[DFT (PBEsol)] GaAl2NP2 (Imm2): atomic volume = 16.7 Å^3/atom
[r2SCAN meta-GGA] Mn3CoSi4 (R3): lattice constant a = 6.397 Å, lattice constant c = 7.787 Å
[PBEsol+U] (010)-oriented double perovskite In2MnNiO6 surface, 8.0 Å thick: magnetization M = 0.50 Bohr magnetons per atom
[vdW-DF-cx] (11-20)-oriented Fe3Ga2 surface (R-3m), 4.0 Å thick: theoretical band gap Eg = 0.00 eV
[r2SCAN meta-GGA] Zr2Ga (P6_3/mmc), neutral vacant Zr site (14-fold site), Ga-rich limit, 36-atom supercell: ΔEf = 0.39 eV
[r2SCAN meta-GGA] Co2NiPd2Si10 (Immm): average distance from Pd to its 8 nearest neighbors = 2.466 Å
[r2SCAN meta-GGA] A15 Mo3Ge, Sb atom occupying a Mo lattice site, 1 in every 24 substituted: lattice constant a = 4.962 Å, average bond length at the dopant site (14 nearest neighbors) = 2.935 Å, change in cell volume per atom = 1.700 %
[HSE06 hybrid DFT] (100)-oriented V8Cr surface (I4/mmm), 13.3 Å thick: work function = 3.68 eV
[DFT (PBEsol)] Nb3WMo8 (Immm), (001) surface, 4.7 Å film: DOS within ~0.2 eV of EF = 1.956 states/eV per atom
[HSE06 hybrid DFT] Hf2CoNi6, slab model of the (001) surface, approximately 12 Å thick, indexed in the unit cell of the ordered structure: theoretical band gap Eg = 0.00 eV
[HISS] Li3CeBi2 (C2/m): theoretical band gap Eg = 0.31 eV
[r²SCAN+D3(BJ)] HfTaSn2S8 (C2/m): DOS within ~0.4 eV of EF = 0.220 states/eV per atom
[DFT (PBEsol)] Ti2CrMnO8 (Cm): enthalpy of mixing ΔH_mix from the Cm end members Cr3MnO8 and Ti3MnO8 = 14.29 meV per atom, Poisson's ratio νH in the Hill approximation = 0.345, aggregate compressional wave velocity VP = 8.314 km s⁻¹, isotropic aggregate VS = 4.040 km s⁻¹, ΘD (elastic) = 603.3 K
[DFT (PBEsol)] CaAuSb (P63mc), (10-10) surface, 12.1 Å film: electron affinity (EA) = 3.91 eV
[DFT (PBEsol)] RuNi4 (Immm), (010) surface, 3.5 Å film: surface energy per unit area = 2.71 J/m^2
[mBJ] orthorhombic perovskite scandium orthoaluminate: theoretical largest energy gap near the Fermi level = 5.794 eV, theoretical electronic gap between occupied and empty levels = 5.794 eV